HSE06 run on wurtzite AlN (P63mc), O on N's site next to Y on Al's site, charge 0, spin 1/2, about C1 symmetry, nucleus: Al with 3 N at 1.90 to 1.92 Å and 1 O at 2.01 Å, with the most spin (remark: this charge is never the stable one) finished: ²⁷Al CQ = 9.71 MHz, ηQ = 0.39, site spin magnetisation (Voronoi-cell integration) = 0.252 electrons, PAW-sphere s spin population of the atom = 0.024 electrons, p contribution to the site's PAW-sphere spin magnetisation = 0.044 electrons, d-orbital spin population in the atom's PAW sphere = 0.017 electrons